Simulation summary

Compound & Space group & Functional & Result \\
\hline
Co-Ni-Ru compound CoNi$_{4}$Ru & C2/m & r2SCAN & electric field gradient V$_{zz}$ at Co 2.67 ×10²¹ V/m²; EFG asymmetry parameter η at the Co site 0.41; magnitude of the Co quadrupole coupling constant 27.1 MHz; highest NQR transition frequency for Co 5.71 MHz; electric field gradient V$_{zz}$ at Ru -0.50 ×10²¹ V/m²; EFG asymmetry parameter η at the Ru site 0.94 \\
Zr-Mo-Rh compound Zr$_{6}$MoRh$_{5}$ & Cmmm & r2SCAN & atomic volume 17.7 Å^3/atom \\
Hf$_{3}$Ru$_{5}$B$_{2}$ (hafnium ruthenium boride) & P4/mbm & r2SCAN & electric field gradient V$_{zz}$ at B 0.10 ×10²¹ V/m²; EFG asymmetry parameter η at the B site 0.02; magnitude of the B quadrupole coupling constant 0.100 MHz; highest NQR transition frequency for B 0.050 MHz \\
Y-Pt-Ga compound Y$_{2}$Pt$_{5}$Ga$_{4}$ & Fmmm & r2SCAN & R at λ = 450 nm 45 %; R at λ = 550 nm 49 %; R at λ = 633 nm 53 %; R at λ = 650 nm 54 % \\